Task: estimate the DFT (r2SCAN) result for Cd substituting for Al in TiFe2Al [P4/mmm] (25% Cd) (remark: doubtful: the average over energy may be far from the value at the Fermi level itself, and can even change the other way).
Answer: degree of spin polarisation around EF -35.68 %

Task: estimate the r2SCAN+D3(BJ) result for a substitutional In impurity at the Sn site (In_Sn) (next to 6 S) in triclinic NbSn2S5Se [P1, triclinic] (1 out of 8).
Answer: unit-cell parameter a 3.610 Å, lattice parameter b 5.907 Å, unit-cell parameter c 9.927 Å, average of the 6 shortest interatomic distances from the doping site 2.629 Å and atomic volume change ΔΩ/Ω0 0.390 %

Task: estimate the DFT (PBEsol) result for Si substituting for Ge in Ba4GeTeI2 [P2/m] (1 in 4).
Answer: computed ε(lowest unoccupied) − ε(highest occupied) 0.000 eV

Q: What does LAK give for orthorhombic Pb2SnSTeSe [Cmcm, orthorhombic] (remark: doubtful: it includes the strain energy of another functional's geometry)?
A: The excess enthalpy over a mechanical mixture of I4/mmm Pb2SnSSe2 and I4/mmm Pb2SnSTe2 is 7.282 meV/atom.